amorphous InGaZnO4, Ga atom (bonded to 5 O; 3.53 Å from the defect) at an O vacancy holding one H (charge -1; as H on metal; the missing O was bonded to 2 Ga and 1 Zn; nearest metals In at 2.0 Å, In at 2.1 Å, In at 2.4 Å, Ga at 2.8 Å and Ga at 3.5 Å) by LAK on r2SCAN geometries (remark: such values missed their lab check; a learned potential made the glass; it may ionize in a larger cell; metals trap two of the electrons, and in HSE06 such forms are almost never as stable as charge +1) → quadrupole coupling C_Q of ⁷¹Ga 30.1 MHz
amorphous Ga-Zn oxide (Ga:Zn = 2:1), Ga atom (bonded to 5 O; 3.88 Å from the defect) at an O vacancy (charge 0; the missing O was bonded to 3 Ga; nearest metals Ga at 1.4 Å, Ga at 1.6 Å, Ga at 2.3 Å, Zn at 3.2 Å and Ga at 3.3 Å) by HSE06 on r2SCAN geometries (remark: such values missed their lab check; a learned potential made the glass) → quadrupole coupling C_Q of ⁷¹Ga -17.0 MHz
amorphous oxide with a metal composition of In:Ga:Zn = 5:1:6, Ga atom (bonded to 4 O at 1.82 to 1.89 Å), defect-free, quenched sample 4 by HSE06 on r2SCAN geometries (remark: such values missed their lab check; a learned potential made the glass) → quadrupole coupling C_Q of ⁷¹Ga 9.4 MHz
amorphous Ga-Zn oxide (Ga:Zn = 1:5), Ga atom (bonded to 4 O; 3.62 Å from the defect) at interstitial H (charge +1; as a hydroxyl; nearest metals Zn at 2.4 Å, Zn at 2.4 Å, Zn at 2.6 Å, Zn at 2.8 Å and Zn at 2.8 Å) by DFT-r2SCAN (remark: such values missed their lab check; a learned potential made the glass; includes a lasting rearrangement of the glass) → quadrupole coupling C_Q of ⁷¹Ga 18.7 MHz, field-gradient asymmetry η 0.53
amorphous oxide with a metal composition of In:Ga:Zn = 2:2:1, Ga atom (bonded to 4 O at 1.80 to 1.88 Å) (the lower in coupling of 2 such), defect-free, quenched sample 6 by LAK on r2SCAN geometries (remark: such values missed their lab check; a learned potential made the glass) → quadrupole coupling C_Q of ⁷¹Ga 15.0 MHz
amorphous In-Ga-Zn oxide (In:Ga:Zn = 1:2:1), Ga atom (bonded to 4 O; 3.18 Å from the defect) at interstitial H (charge -1; as a hydroxyl; nearest metals Zn at 2.5 Å, Zn at 2.5 Å, Zn at 2.5 Å, Ga at 3.2 Å and Ga at 3.2 Å) by DFT-r2SCAN (remark: such values missed their lab check; a learned potential made the glass; metals trap two of the electrons, and in HSE06 such forms are almost never as stable as charge +1; includes a lasting rearrangement of the glass) → quadrupole coupling C_Q of ⁷¹Ga 14.6 MHz, field-gradient asymmetry η 0.31
amorphous Ga$_{2}$O$_{3}$, Ga atom (bonded to 5 O; 3.18 Å from the defect) at interstitial H (charge -1; as H on metal; nearest metals Ga at 1.5 Å, Ga at 1.9 Å, Ga at 2.9 Å, Ga at 3.2 Å and Ga at 3.3 Å) by HSE06 on r2SCAN geometries (remark: such values missed their lab check; a learned potential made the glass; usually not the lowest form at this charge) → quadrupole coupling C_Q of ⁷¹Ga -20.8 MHz
amorphous oxide with a metal composition of In:Ga:Zn = 3:1:2, Ga atom (bonded to 5 O at 1.90 to 2.02 Å), defect-free, quenched sample 2 by LAK on r2SCAN geometries (remark: such values missed their lab check; a learned potential made the glass) → quadrupole coupling C_Q of ⁷¹Ga 12.7 MHz
amorphous In-Ga-Zn oxide (In:Ga:Zn = 1:4:1), Ga atom (bonded to 4 O at 1.80 to 1.90 Å), defect-free, quenched sample 1 by LAK on r2SCAN geometries (remark: such values missed their lab check; a learned potential made the glass) → quadrupole coupling C_Q of ⁷¹Ga 22.6 MHz
amorphous oxide with a metal composition of In:Ga:Zn = 1:1:4, Ga atom (bonded to 4 O at 1.79 to 1.91 Å), defect-free, quenched sample 1 by HSE06 on r2SCAN geometries (remark: such values missed their lab check; a learned potential made the glass) → quadrupole coupling C_Q of ⁷¹Ga -26.7 MHz
amorphous oxide with a metal composition of In:Ga:Zn = 5:1:3, Ga atom (bonded to 4 O; 3.72 Å from the defect) at an O vacancy (charge 0; the missing O was bonded to 2 In, 1 Ga and 1 Zn; nearest metals Ga at 1.7 Å, Zn at 1.7 Å, In at 2.5 Å, In at 3.0 Å and Ga at 3.5 Å) by LAK on r2SCAN geometries (remark: such values missed their lab check; a learned potential made the glass) → quadrupole coupling C_Q of ⁷¹Ga 10.5 MHz
a-InGaO (In:Ga = 3:1), Ga atom (bonded to 4 O; to 5 O without the defect; 2.44 Å from the defect) at an O vacancy holding one H (charge +1; as H on metal; the missing O was bonded to 1 In and 2 Ga; nearest metals Ga at 1.7 Å, In at 2.2 Å, Ga at 2.4 Å, Ga at 2.7 Å and Ga at 3.5 Å) by HSE06 on r2SCAN geometries (remark: such values missed their lab check; a learned potential made the glass) → quadrupole coupling C_Q of ⁷¹Ga -20.8 MHz
amorphous oxide with a metal composition of In:Ga:Zn = 1:3:2, Ga atom (bonded to 5 O; 3.64 Å from the defect) at an O vacancy holding two H (charge +2; as one H on metal and a hydroxyl; the missing O was bonded to 1 Ga and 3 Zn; nearest metals Ga at 1.7 Å, Zn at 2.1 Å, Zn at 2.2 Å, Zn at 2.7 Å and Ga at 3.0 Å) by HSE06 on r2SCAN geometries (remark: such values missed their lab check; a learned potential made the glass; includes a lasting rearrangement of the glass) → quadrupole coupling C_Q of ⁷¹Ga 32.2 MHz
a-GaZnO (Ga:Zn = 1:1), Ga atom (bonded to 4 O; 2.86 Å from the defect) at an O vacancy holding two H (charge +2; as one H on metal and a hydroxyl; the missing O was bonded to 2 Ga and 2 Zn; nearest metals Ga at 1.8 Å, Zn at 2.6 Å, Zn at 2.9 Å, Ga at 3.0 Å and Zn at 3.1 Å) by LAK on r2SCAN geometries (remark: such values missed their lab check; a learned potential made the glass) → quadrupole coupling C_Q of ⁷¹Ga -17.0 MHz
amorphous In-Ga-Zn oxide (In:Ga:Zn = 4:2:3), Ga atom (with a share of the trapped electrons; neighbours O at 1.86, 1.90 and 1.94 Å; nearest metal In at 2.76 Å; 3.07 Å from the defect) at interstitial H (charge -1; as a hydroxyl; nearest metals Zn at 2.7 Å, Ga at 2.7 Å, Zn at 2.7 Å, In at 2.8 Å and In at 3.0 Å) by HSE06 on r2SCAN geometries (remark: such values missed their lab check; a learned potential made the glass; metals trap two of the electrons, and in HSE06 such forms are almost never as stable as charge +1; includes a lasting rearrangement of the glass) → quadrupole coupling C_Q of ⁷¹Ga 17.7 MHz, field-gradient asymmetry η 0.66
amorphous In-Ga-Zn oxide (In:Ga:Zn = 2:1:3), Ga atom (bonded to 4 O; 3.70 Å from the defect) at interstitial H (charge +1; as a hydroxyl; nearest metals Zn at 2.3 Å, Zn at 2.4 Å, Ga at 2.5 Å, In at 2.9 Å and In at 2.9 Å) by DFT-r2SCAN (remark: such values missed their lab check; a learned potential made the glass) → quadrupole coupling C_Q of ⁷¹Ga 20.2 MHz, field-gradient asymmetry η 0.43
amorphous In-Ga-Zn oxide (In:Ga:Zn = 2:1:1), Ga atom (bonded to 5 O; 3.97 Å from the defect) at an O vacancy (charge 0; the missing O was bonded to 3 In and 1 Zn; nearest metals In at 1.8 Å, In at 2.0 Å, Zn at 2.1 Å, In at 2.6 Å and Ga at 3.3 Å) by HSE06 on r2SCAN geometries (remark: such values missed their lab check; a learned potential made the glass) → quadrupole coupling C_Q of ⁷¹Ga -14.7 MHz
a-GaZnO (Ga:Zn = 5:1), Ga atom (bonded to 5 O; 3.87 Å from the defect) at interstitial H (charge +1; as a hydroxyl; nearest metals Zn at 2.4 Å, Ga at 2.6 Å, Ga at 2.6 Å, Zn at 2.8 Å and Zn at 2.8 Å) by DFT-r2SCAN (remark: such values missed their lab check; a learned potential made the glass) → quadrupole coupling C_Q of ⁷¹Ga 21.2 MHz, field-gradient asymmetry η 0.84
a-InGaO (In:Ga = 2:1), Ga atom (bonded to 4 O; 2.57 Å from the defect) at an O vacancy (charge 0; the missing O was bonded to 2 In and 1 Ga; nearest metals In at 1.7 Å, In at 1.7 Å, Ga at 2.6 Å, Ga at 3.1 Å and Ga at 3.3 Å) by DFT-r2SCAN (remark: such values missed their lab check; a learned potential made the glass; it may ionize in a larger cell) → quadrupole coupling C_Q of ⁷¹Ga -16.3 MHz, field-gradient asymmetry η 0.20
a-InGaO (In:Ga = 1:5), Ga atom (bonded to 4 O; 3.37 Å from the defect) at interstitial H (charge -1; as a hydroxyl; nearest metals Ga at 2.6 Å, Ga at 2.6 Å, Ga at 2.7 Å, Ga at 2.8 Å and Ga at 2.8 Å) by LAK on r2SCAN geometries (remark: such values missed their lab check; a learned potential made the glass; metals trap two of the electrons, and in HSE06 such forms are almost never as stable as charge +1; includes a lasting rearrangement of the glass) → quadrupole coupling C_Q of ⁷¹Ga -8.8 MHz
amorphous oxide with a metal composition of In:Ga:Zn = 3:1:1, Ga atom (bonded to 4 O; 3.86 Å from the defect) at an O vacancy (charge +2; the missing O was bonded to 2 In and 1 Ga; nearest metals Ga at 1.9 Å, In at 2.2 Å, In at 2.2 Å, In at 3.4 Å and In at 3.8 Å) by DFT-r2SCAN (remark: such values missed their lab check; a learned potential made the glass; includes a lasting rearrangement of the glass) → quadrupole coupling C_Q of ⁷¹Ga 19.0 MHz, field-gradient asymmetry η 0.28
amorphous In-Ga-Zn oxide (In:Ga:Zn = 1:3:6), Ga atom (bonded to 5 O; 3.85 Å from the defect) at interstitial H (charge +1; as a hydroxyl; nearest metals Zn at 2.4 Å, Zn at 2.5 Å, Zn at 2.5 Å, Zn at 2.6 Å and Ga at 2.8 Å) by HSE06 on r2SCAN geometries (remark: such values missed their lab check; a learned potential made the glass; the sign means little, as η is near 1) → quadrupole coupling C_Q of ⁷¹Ga -19.2 MHz
amorphous In-Ga-Zn oxide (In:Ga:Zn = 4:1:1), Ga atom (bonded to 5 O; 3.93 Å from the defect) at interstitial H (charge -1; as a hydroxyl; nearest metals In at 2.4 Å, In at 2.5 Å, In at 2.8 Å, In at 2.9 Å and In at 2.9 Å) by HSE06 on r2SCAN geometries (remark: such values missed their lab check; a learned potential made the glass; it may ionize in a larger cell; metals trap two of the electrons, and in HSE06 such forms are almost never as stable as charge +1; includes a lasting rearrangement of the glass; the sign means little, as η is near 1) → quadrupole coupling C_Q of ⁷¹Ga -16.8 MHz
a-InGaO (In:Ga = 1:2), Ga atom (bonded to 4 O at 1.83 to 1.91 Å), defect-free, quenched sample 2 by LAK on r2SCAN geometries (remark: such values missed their lab check; a learned potential made the glass) → quadrupole coupling C_Q of ⁷¹Ga -15.5 MHz